DFT results

O2Si (P3_121), alpha-quartz lattice, isotropic in-plane tensile strain on (11-20), stress-free in the perpendicular direction
functional: r2SCAN meta-GGA
remark: past the first instability in r2SCAN
stored elastic energy when biaxially strained by 26%: 905.8 meV/atom
stored elastic energy when biaxially strained by 26.5%: 940.1 meV/atom

the reaction cyclo[CH(SiH)CHCHCHCH]* → (Cp)* + SiH* on Si-terminated C49-TiSi2(021) (axes a < c < b)
functional: harmonic transition-state theory on RPBE//rev-vdW-DF2
log₁₀ of the forward rate constant kf (s⁻¹) at 200 °C: 9.0
log₁₀ of the forward rate constant kf (s⁻¹) at 300 °C: 9.9
log₁₀ of the forward rate constant kf (s⁻¹) at 400 °C: 10.6
log10 of the site-normalized backward rate constant in s⁻¹ at unit coverages, 300 °C: 8.6

wurtzite ZnO(0001) hydroxylated with 5.6 bridging OH per nm², after adsorption of 3.7 HCl per nm², removal of one surface atom as H2O(g), periodic surface cell, 1.08 nm² in area
functional: RPBE//r²SCAN+rVV10
remark: not checked against measurements; a rebuilt layer, which a real surface needn't reach; an upper bound; the polar slab has an unscreened field
ΔE_rem (minimum over sites found, any ligands supplied by the surface): 0.77 eV

the gas-phase dissociative electron attachment e⁻ + GeMe3Cl → GeMe3⁻ + Cl
functional: r²SCAN-D4//ωB97X-D3(BJ)
remark: not checked against measurements
thermochemical threshold Eth(0 K): 3.31 eV

bond scission of adsorbed MoH2 that gives MoH* and H* on molybdenum (321)
functional: rev-vdW-DF2
Mo-H separation at the saddle point for the dissociating bond: 2.79 Å
imaginary frequency of the transition state (magnitude, rigid slab): 295 cm⁻¹
total net Bader charge of the adsorbed species in the TS geometry: -0.80 e
zero-point energy correction to the forward activation energy: -0.04 eV

fluorite CaF2, As_Ca
functional: DD-RSH-CAM
remark: this charge state isn't settled
nearest-neighbour As–F distance, charge state -1: 2.10 Å
distance of the As atom from the lattice site, charge -1: 1.14 Å
nearest-neighbour As–F distance, charge state -2: 2.12 Å
distance of the As atom from the lattice site, charge -2: 1.01 Å
nearest-neighbour As–F distance, charge state -3: 2.22 Å
distance of the As atom from the lattice site, charge -3: 1.18 Å

single Cu atom on freestanding monolayer 1H-MoS2 with a V_Mo defect
functional: rev-vdW-DF2 on r²SCAN+rVV10 geometries
remark: the same calculation in r2SCAN+rVV10 missed its lab check; the saddle is unconfirmed
energy at the penetration transition state, referenced to the free atom: -4.73 eV
saddle-point energy for permeation through the sheet, relative to an adatom on the pristine sheet: -3.37 eV

AlN (P6_3mc), primary knock-on nitrogen atom, WZ, 4 bonds to Al, 192-atom cell, 0 K, knock-on ≈3° off [11-20], 38° from head-on with a bonded atom, impact parameter b = 0.2 Å to N 3.1 Å ahead
functional: r²SCAN molecular dynamics
maximum excursion d_max of the primary knock-on atom (PKA) following a recoil of 11.9 eV: 1.51 Å
maximum excursion d_max of the primary knock-on atom (PKA) following a recoil of 14.3 eV: 1.73 Å
maximum excursion d_max of the primary knock-on atom (PKA) following a recoil of 17.2 eV: 2.29 Å
maximum excursion d_max of the primary knock-on atom (PKA) following a recoil of 18.8 eV: 2.85 Å
maximum excursion d_max of the primary knock-on atom (PKA) following a recoil of 20.6 eV: 3.73 Å